PW6B95-D3(BJ)//ωB97X-D3(BJ) predicts that the gas-phase protolysis Ru(EtCp)(dmpd) + HCOOH → Ru(HCOO)(dmpd) + EtCpH (EtCpH: 1-ethylcyclopentadiene, dmpd: 2,4-dimethylpentadienyl) (remark: the same calculation in ωB97M-V missed its lab check on activation energies; the saddle lies below the separated products) has a ΔH‡(298 K) relative to separated reactants on the singlet surface of 148.9 kJ/mol.

ωB97M-V//ωB97X-D3(BJ) predicts that the gas-phase protolysis TiCpCl3 + HI → TiCpCl2I + HCl (remark: this method missed its lab check on activation energies) has a ΔH‡(298 K) relative to separated reactants on the singlet surface of 70.6 kJ/mol.

ωB97M-V//ωB97X-D3(BJ) gives the gas-phase reaction Zr(N(CH<sub>3</sub>)<sub>2</sub>)4 + N<sub>2</sub>H<sub>4</sub> → Zr(N(CH<sub>3</sub>)<sub>2</sub>)3(NH<sub>2</sub>NH) + HN(CH<sub>3</sub>)<sub>2</sub> (remark: this method missed its lab check on activation energies) a ΔH‡(298 K) relative to separated reactants on the singlet surface of -22.0 kJ/mol.

PW6B95-D3(BJ)//ωB97X-D3(BJ) predicts that the gas-phase abstraction Cu(dmap)2 + OH → Cu(CH3N(CH2)CH2CH(CH3)O)(dmap) + H2O (dmap: 1-dimethylamino-2-propoxide) (remark: the same calculation in ωB97M-V missed its lab check on activation energies; spin-contaminated) has a ΔH‡(298 K) relative to separated reactants on the singlet surface of -28.6 kJ/mol.

r2SCAN-D4//ωB97X-D3(BJ) predicts that the gas-phase oxidative addition Mo(EtCp)2 + H2O → MoH(EtCp)2(OH) (remark: the same calculation in ωB97M-V missed its lab check on activation energies) has a ΔH‡(298 K) relative to separated reactants on the triplet surface of 107.2 kJ/mol.

ωB97M-V//ωB97X-D3(BJ) predicts that the reaction of SiH(OCH<sub>3</sub>)<sub>3</sub> with H<sub>2</sub> to form SiH<sub>2</sub>(OCH<sub>3</sub>)<sub>2</sub> and CH<sub>3</sub>OH in the gas phase (remark: this method missed its lab check on activation energies) has a ΔH‡(298 K) relative to separated reactants on the singlet surface of 216.2 kJ/mol.

PBE0-D3(BJ)//ωB97X-D3(BJ) predicts that the exchange reaction Nb(C<sub>2</sub>H<sub>5</sub>)F<sub>4</sub>(g) + Zn(C<sub>2</sub>H<sub>5</sub>)<sub>2</sub>(g) → Nb(C<sub>2</sub>H<sub>5</sub>)<sub>2</sub>F<sub>3</sub>(g) + Zn(C<sub>2</sub>H<sub>5</sub>)F(g) (remark: not checked against measurements; the saddle lies below the separated products) has a ΔH‡(298 K) relative to separated reactants on the singlet surface of -5.6 kJ/mol.

CCSD(T)//ωB97X-D3(BJ) gives the homogeneous gas reaction MoO<sub>2</sub>Cl<sub>2</sub> + HF → MoO(OH)Cl<sub>2</sub>F (addition route) (remark: not checked against measurements; its basis overbinds saddles with such heavy atoms, so the barrier is probably too low) a ΔH‡(298 K) relative to separated reactants on the singlet surface of 67.6 kJ/mol.

CCSD(T)//ωB97X-D3(BJ) predicts that the exchange reaction InH<sub>2</sub>F(g) + SiH<sub>4</sub>(g) → InH<sub>3</sub>(g) + SiH<sub>3</sub>F(g) (remark: not checked against measurements; its basis overbinds saddles with such heavy atoms, so the barrier is probably too low) has a ΔH‡(298 K) relative to separated reactants on the singlet surface of 2.6 kJ/mol.

PBE0-D3(BJ)//ωB97X-D3(BJ) gives the abstraction In(CH<sub>3</sub>)<sub>3</sub>(g) + CF<sub>3</sub>(g) → In(CH<sub>2</sub>)(CH<sub>3</sub>)<sub>2</sub>(g) + CHF<sub>3</sub>(g) (remark: the same calculation in ωB97M-V missed its lab check on activation energies) a doublet TS enthalpy relative to isolated reactants (T = 298 K) of 21.6 kJ/mol.

CCSD(T)//ωB97X-D3(BJ) gives the homogeneous gas reaction MoOCl<sub>3</sub> + HI → Mo(OH)Cl<sub>3</sub>I (addition route) (remark: not checked against measurements; its basis overbinds saddles with such heavy atoms, so the barrier is probably too low) a doublet TS enthalpy relative to isolated reactants (T = 298 K) of 52.5 kJ/mol.

ωB97M-V//ωB97X-D3(BJ) gives the reaction of MoO<sub>2</sub>Br<sub>2</sub> with PH<sub>3</sub> to form MoO<sub>2</sub>(PH<sub>2</sub>)Br and HBr in the gas phase (remark: this method missed its lab check on activation energies) a ΔH‡(298 K) relative to separated reactants on the singlet surface of 121.6 kJ/mol.

PBE0-D3(BJ)//ωB97X-D3(BJ) predicts that the gas-phase protolysis MoH2(EtCp)2 + CH3OH → MoH(CH3O)(EtCp)2 + H2 (remark: the same calculation in ωB97M-V missed its lab check on activation energies) has a ΔH‡(298 K) relative to separated reactants on the singlet surface of 213.8 kJ/mol.

ωB97M-V//ωB97X-D3(BJ) predicts that the gas-phase protolysis RhF6 + CH3OH → Rh(CH3O)F5 + HF (remark: this method missed its lab check on activation energies; a structure keeps a stray imaginary mode) has a transition-state enthalpy relative to the free reactants at 298 K for the quartet pathway of -67.5 kJ/mol.

r2SCAN-D4//ωB97X-D3(BJ) predicts that the reaction of MoBr<sub>4</sub> with HCl to form MoBr<sub>3</sub>Cl and HBr in the gas phase (remark: the same calculation in ωB97M-V missed its lab check on activation energies; part of the path wasn't followed, so the barrier may be higher) has a ΔH‡(298 K) relative to separated reactants on the triplet surface of 57.9 kJ/mol.

PBE0-D3(BJ)//ωB97X-D3(BJ) gives the insertion reaction SiH(CH<sub>3</sub>)<sub>3</sub> + GeH<sub>2</sub> → CH<sub>3</sub>Si(CH<sub>3</sub>)<sub>2</sub>GeH<sub>3</sub> in the gas phase (remark: the same calculation in ωB97M-V missed its lab check on activation energies; a lower saddle may exist) a ΔH‡(298 K) relative to separated reactants on the singlet surface of -52.0 kJ/mol.

ωB97M-V//ωB97X-D3(BJ) gives the gas-phase formation of RhH(acac)F(CO) from Rh(acac)(CO) and HF via oxidative addition (acac: acetylacetonate) (remark: this method missed its lab check on activation energies) a ΔH‡(298 K) relative to separated reactants on the singlet surface of 16.9 kJ/mol.

PBE0-D3(BJ)//ωB97X-D3(BJ) gives the gas-phase abstraction Nb(CH3O)5 + OH → Nb(CH3O)4(HCHO) + H2O (remark: the same calculation in ωB97M-V missed its lab check on activation energies) a doublet TS enthalpy relative to isolated reactants (T = 298 K) of -75.9 kJ/mol.

PBE0-D3(BJ)//ωB97X-D3(BJ) gives the gas-phase protolysis Pt(CH3)3Cp + CH3CH2OH → Pt(CH3CH2O)(CH3)2Cp + CH4 (remark: the same calculation in ωB97M-V missed its lab check on activation energies) a ΔH‡(298 K) relative to separated reactants on the singlet surface of 166.4 kJ/mol.

PBE0-D3(BJ)//ωB97X-D3(BJ) predicts that the exchange reaction WO<sub>2</sub>Cl<sub>2</sub>(g) + SiF<sub>4</sub>(g) → WO<sub>2</sub>ClF(g) + SiClF<sub>3</sub>(g) (remark: not checked against measurements) has a ΔH‡(298 K) relative to separated reactants on the singlet surface of 102.2 kJ/mol.

ωB97M-V//ωB97X-D3(BJ) predicts that the gas-phase protolysis TaH3Cp2 + HBr → TaH2Cp2Br + H2 (remark: this method missed its lab check on activation energies) has a ΔH‡(298 K) relative to separated reactants on the singlet surface of 50.2 kJ/mol.

r2SCAN-D4//ωB97X-D3(BJ) predicts that the exchange reaction SiHCl<sub>3</sub>(g) + SiF<sub>4</sub>(g) → SiCl<sub>3</sub>F(g) + SiHF<sub>3</sub>(g) (remark: not checked against measurements) has a ΔH‡(298 K) relative to separated reactants on the singlet surface of 177.3 kJ/mol.

PBE0-D3(BJ)//ωB97X-D3(BJ) predicts that the reaction of Mo(OH)F<sub>5</sub> with H<sub>2</sub>O to form Mo(OH)<sub>2</sub>F<sub>4</sub> and HF in the gas phase (remark: the same calculation in ωB97M-V missed its lab check on activation energies) has a ΔH‡(298 K) relative to separated reactants on the singlet surface of 47.3 kJ/mol.

PBE0-D3(BJ)//ωB97X-D3(BJ) predicts that the gas-phase ligand exchange Ti(N(CH3)2)3Cp + Si2H6 → TiH(N(CH3)2)2Cp + CH3N(CH3)SiH2SiH3 (remark: not checked against measurements) has a ΔH‡(298 K) relative to separated reactants on the singlet surface of 45.4 kJ/mol.

PBE0-D3(BJ)//ωB97X-D3(BJ) predicts that the reaction of ReF<sub>6</sub> with HCl to form ReClF<sub>5</sub> and HF in the gas phase (remark: the same calculation in ωB97M-V missed its lab check on activation energies; strong spin-orbit coupling is left out) has a doublet TS enthalpy relative to isolated reactants (T = 298 K) of 88.7 kJ/mol.

ωB97M-V//ωB97X-D3(BJ) gives the gas-phase ligand exchange WH2Cp2 + AlI3 → WHCp2I + AlHI2 (remark: not checked against measurements; the saddle lies below the separated products) a ΔH‡(298 K) relative to separated reactants on the singlet surface of 30.5 kJ/mol.

PBE0-D3(BJ)//ωB97X-D3(BJ) gives the gas-phase abstraction SiH(N(CH3)2)3 + CH3 → Si(N(CH3)2)3 + CH4 (remark: the same calculation in ωB97M-V missed its lab check on activation energies) a doublet TS enthalpy relative to isolated reactants (T = 298 K) of 19.1 kJ/mol.

CCSD(T)//ωB97X-D3(BJ) gives gas-phase protolytic ligand exchange between IrCl3 and HN(CH3)2 forming Ir(N(CH3)2)Cl2 and HCl (remark: the same calculation in ωB97M-V missed its lab check on activation energies; strong spin-orbit coupling is left out; its basis overbinds saddles with such heavy atoms, so the barrier is probably too low) a ΔH‡(298 K) relative to separated reactants on the triplet surface of -29.9 kJ/mol.

CCSD(T)//ωB97X-D3(BJ) gives the gas-phase ligand exchange GaF3 + SiCl4 → GaClF2 + SiCl3F (remark: not checked against measurements; its basis overbinds saddles with such heavy atoms, so the barrier is probably too low) a ΔH‡(298 K) relative to separated reactants on the singlet surface of -7.6 kJ/mol.

PW6B95-D3(BJ)//ωB97X-D3(BJ) gives PtCl2(CO) + PH3 → PtH(PH2)Cl2(CO) (gas phase, oxidative addition) (remark: the same calculation in ωB97M-V missed its lab check on activation energies) a ΔH‡(298 K) relative to separated reactants on the singlet surface of -74.3 kJ/mol.

ωB97M-V//ωB97X-D3(BJ) (ωB97X-V for some structures) gives the exchange reaction WH(O)Cl<sub>3</sub>(g) + SiH<sub>4</sub>(g) → WH<sub>2</sub>(O)Cl<sub>2</sub>(g) + SiH<sub>3</sub>Cl(g) (remark: not checked against measurements; part of the path wasn't followed, so the barrier may be higher) a ΔH‡(298 K) relative to separated reactants on the singlet surface of 66.5 kJ/mol.

CCSD(T)//ωB97X-D3(BJ) predicts that the reaction of SiH<sub>2</sub>(N(CH<sub>3</sub>)<sub>2</sub>)(OH) with H<sub>2</sub>O in the gas phase to give SiH(N(CH<sub>3</sub>)<sub>2</sub>)(OH)<sub>2</sub> and H<sub>2</sub> (remark: the same calculation in ωB97M-V missed its lab check on activation energies) has a ΔH‡(298 K) relative to separated reactants on the singlet surface of 123.0 kJ/mol.